| compound | space group | case | theory | remark | result |
|---|---|---|---|---|---|
| baddeleyite-type hafnium oxide | - | Nᵢ-Nᵢ | HSE06 | N_i–N_i(-6) can rearrange into a lower defect; N_i–N_i(-6) is lower with its parts further apart; the host may rearrange around N_i–N_i(-6); N_i–N_i(-6) may not be converged | metastable E(-5/-6) - E_VBM 3.95 eV; metastable E_CBM - E(-5/-6) 1.74 eV |
| ordered Hf₀.₅Zr₀.₅O₂ | Pc | Y_Hf-Sc_Hf, ordered arrangement of the alloy atoms | r2SCAN | the host may rearrange around Sc_Hf–Y_Hf(+1); the host may rearrange around Sc_Hf(+1) | association energy (Sc_Hf⁺¹ + Y_Hf⁰ ⇌ (Sc_Hf-Y_Hf)⁺¹, positive = bound) 0.12 eV |
| CN₄Si₂ | Aea2 | point defect Moᵢ | DD-RSH-CAM | - | E(+1/0) - E_VBM 3.38 eV; donor ionization energy (+1/0) 4.09 eV; acceptor ionization energy (0/-1) 4.50 eV; E_CBM - E(0/-1) 2.97 eV |
| LiCuCO3 | P21/c | Zn on Li's site | HSE06 | - | E(+1/-1) - E_VBM 2.07 eV; E_CBM - E(+1/-1) 1.49 eV; E(-1/-3) - E_VBM 2.62 eV; E_CBM - E(-1/-3) 0.94 eV |
| 4H-silicon carbide | - | point defect In_C, on the 2b lattice site, (x, y, z) = (1/3, 2/3, 0.44) | r2SCAN with HSE06 band edges | further charges may be stable | acceptor ionization energy (0/-1) 2.23 eV; E_CBM - E(0/-1) 0.91 eV |
| rhombohedral LaAlO3 | R-3c | neutral O vacancy, O-rich | r2SCAN | - | E_form 6.71 eV |
| Y2Hf2N3 | C2/m | N migration by the interstitial mechanism, path: the easiest | r2SCAN on a learned potential's paths | - | activation barrier for hopping 0.54 eV |
| cristobalite-like germanium diselenide | I-42d | point defect Al_Ge | r2SCAN+rVV10 with HSE06 band edges | further charges may be stable | number of singly occupied orbitals in the 0 charge state 1; number of singly occupied orbitals in the -1 charge state 0.00 |
| beta-B2O3 | Cmc21 | self-trapped electron | r2SCAN | - | polaron binding energy 2.28 eV; trap level below the conduction band edge 6.03 eV; lattice deformation energy 3.75 eV |
| Ba₂Bi₂Zn | Ibam | point defect O_Bi | r2SCAN+rVV10 with HSE06 band edges | - | E(+1/-1) - E_VBM 0.22 eV; E_CBM - E(+1/-1) 0.33 eV |
| As₂Ba(0 1 1) surface | Pc | terminated by As over As, from the bulk band edges | r2SCAN+rVV10 | - | IP 3.65 eV |
| CaMgSe2 | R-3m | Ca vacancy | r2SCAN with HSE06 band edges | - | zero-phonon energy for electron capture at a centre of charge -1 2.81 eV |